First-principles data

Crystal & Space group & Case & Functional & e²qQ/h for ⁶⁹Ga [MHz] & ∫(ρ↑ − ρ↓) dV over the atom's Voronoi cell [electrons] \\
\hline
wurtzite GaN & P63mc & Be on Ga's site next to Be on Ga's site, charge -1, spin 1/2, about Cs symmetry, nucleus: Ga with 4 N at 1.93 to 1.98 Å, 2.88 Å from the atom with the most spin & PBEsol on HSE06 geometries & -10.5 & -0.002 \\